{"compound": "Ba4Ni", "space_group": "Pm-3m", "method": "hybrid DFT (HSE06)", "calculated VBM–CBM gap [eV]": 0.0}
{"compound": "La2Ru2CPb2", "space_group": "C2/m", "system": "under 2 GPa", "method": "hybrid DFT (HSE06)", "calculated VBM–CBM gap [eV]": 0.0}
{"compound": "MoCo5", "space_group": "Cmmm", "system": "+3% biaxial strain in the (100) plane, other dimensions held", "method": "DFT (r2SCAN)", "calculated VBM–CBM gap [eV]": 0.0}
{"compound": "Zr4Ir3RhPt4Zn4", "space_group": "P-43m", "method": "SCAN+rVV10", "calculated VBM–CBM gap [eV]": 0.0}
{"compound": "Ti6O", "space_group": "P-31c", "system": "(0001) biaxial strain, ε = +2%", "method": "r2SCAN-L", "calculated VBM–CBM gap [eV]": 0.0}
{"compound": "Na4UO5", "space_group": "I4/m", "system": "uniaxial strain ∥ [001]: +1.5%", "method": "hybrid DFT (HSE06)", "calculated VBM–CBM gap [eV]": 4.1}
{"compound": "BaCoNi3O8", "space_group": "R-3m", "method": "hybrid DFT (HSE06)", "calculated VBM–CBM gap [eV]": 0.0}
{"compound": "SrGaSiH", "space_group": "P3m1", "method": "hybrid DFT (HSE06)", "calculated VBM–CBM gap [eV]": 0.9}
{"compound": "Ta2V4FeIr", "space_group": "Pm", "system": "+1% strain along the [010] axis, no transverse cell relaxation", "method": "hybrid DFT (HSE06)", "calculated VBM–CBM gap [eV]": 0.0}
{"compound": "NaSrGeNbO6", "space_group": "F-43m", "method": "DFT (LDA)", "calculated VBM–CBM gap [eV]": 3.1}
{"compound": "Mn3Fe", "space_group": "P63/mmc", "method": "PBEsol+SOC", "calculated VBM–CBM gap [eV]": 0.0}
{"compound": "aluminum nitride", "space_group": "Fm-3m", "system": "uniaxial strain ∥ [001]: -1.5%", "method": "hybrid DFT (HSE06)", "calculated VBM–CBM gap [eV]": 6.0, "experiment": "unstrained AlN (2H, P63mc): band gap 6.2 eV (300 K)"}
{"compound": "Cs2TiCl4IBr", "space_group": "I4mm", "method": "hybrid DFT (HSE06)", "calculated VBM–CBM gap [eV]": 2.4}
{"compound": "TiCo2IrSi5", "space_group": "P3m1", "system": "(0001)-plane biaxial strain: +1%, cell clamped out of plane", "method": "DFT-PBEsol", "calculated VBM–CBM gap [eV]": 0.0}
{"compound": "Zr2Hf2PtSe10", "space_group": "P3m1", "method": "PBEsol0", "remark": "doubtful: the step to a band edge, which was taken from another method's bands, may not hold here", "calculated VBM–CBM gap [eV]": 1.3}
{"compound": "Cs3PoF", "space_group": "Pm-3m", "method": "hybrid DFT (HSE06)", "calculated VBM–CBM gap [eV]": 2.4}
{"compound": "Y3ScBi4O12", "space_group": "Pm", "method": "hybrid DFT (HSE06)", "calculated VBM–CBM gap [eV]": 3.4}
{"compound": "TaW7", "space_group": "Immm", "method": "HISS", "calculated VBM–CBM gap [eV]": 0.0}
{"compound": "Sr2AgAuBi2", "space_group": "P-4m2", "method": "hybrid DFT (HSE06)", "calculated VBM–CBM gap [eV]": 0.0}
{"compound": "ReIr8", "space_group": "I4/mmm", "method": "vdW-DF-cx", "calculated VBM–CBM gap [eV]": 0.0}
{"compound": "PtWS4", "space_group": "R-3m", "system": "on the lattice of PtWSe4", "method": "rev-vdW-DF2", "calculated VBM–CBM gap [eV]": 0.0}
{"compound": "HfZrTi2S4Se4", "space_group": "C2/m", "system": "under 2 GPa", "method": "DFT (LDA)", "calculated VBM–CBM gap [eV]": 0.0}
{"compound": "Fe3Ge", "space_group": "Fm-3m", "method": "LDA+SOC", "calculated VBM–CBM gap [eV]": 0.0}
{"compound": "MgB2GeO6", "space_group": "R-3", "method": "evGW0@r2SCAN", "calculated VBM–CBM gap [eV]": 8.0}
{"compound": "CaNiO2", "space_group": "P4/mmm", "system": "at 8 GPa", "method": "r2SCAN-L", "calculated VBM–CBM gap [eV]": 0.0}
{"compound": "Sc2Y2GaN5", "space_group": "R-3m", "system": "at the lattice parameters of Sc2In2GaN5", "method": "GW (G0W0@HSE06)", "calculated VBM–CBM gap [eV]": 1.0}
{"compound": "Cs2Rb2KCuBi2", "space_group": "R-3m", "method": "M06-HF", "calculated VBM–CBM gap [eV]": 4.7}
{"compound": "Hf3TaSe8", "space_group": "P-3m1", "method": "hybrid DFT (HSE06)", "calculated VBM–CBM gap [eV]": 0.0}
{"compound": "CePdIn2", "space_group": "Cmcm", "method": "optPBE-vdW", "calculated VBM–CBM gap [eV]": 0.0}
{"compound": "rock-salt indium arsenide", "space_group": "Fm-3m", "system": "under 3 GPa", "method": "hybrid DFT (HSE06)", "calculated VBM–CBM gap [eV]": 0.0, "experiment": "InAs (zincblende, F-43m) at ambient pressure: band gap 0.35 eV (300 K)"}
{"compound": "Pd3Cd", "space_group": "Pm-3m", "method": "hybrid DFT (HSE06)", "calculated VBM–CBM gap [eV]": 0.0}
{"compound": "AlB2As3", "space_group": "P63mc", "system": "at the lattice parameters of AlB2P3", "method": "sX-LDA", "calculated VBM–CBM gap [eV]": 0.0}